We ran DFT (r2SCAN) on the (001) surface of CsLaPd4Si4 (P4/mmm) (another cut) and found that its surface energy is 0.49 J/m2.
We ran DFT (r2SCAN) on the (111) surface of Th6Pd16In7 (Fm-3m) and found that its surface energy is 1.23 J/m2.
When a Cs4Ga2(NH2)(OH)2F7(02-1) slab (P1, triclinic) is calculated with DFT (r2SCAN), the surface energy is 0.20 J/m2.
When a Mg4Zn3O7(112) slab (I4/mmm, tetragonal) is calculated with DFT (r2SCAN), the surface energy is 1.14 J/m2.
When a Si3O3N2(110) slab (Cc, monoclinic) is calculated with DFT (r2SCAN) (remark: may be polar), the surface energy is 2.23 J/m2.
We ran DFT (r2SCAN) on a KIrSeS(01-13) slab (P-3m1, trigonal) (remark: may be polar) and found that its surface energy is 0.63 J/m2.
When an epsilon-Cu3Sn(021) slab (Pmmn, orthorhombic) is calculated with r2SCAN+rVV10, the surface energy is 1.20 J/m2.
When a magnesium telluride(311) slab (Fm-3m, cubic) is calculated with DFT (r2SCAN) (remark: perhaps lowered by a distortion), the surface energy is 0.39 J/m2.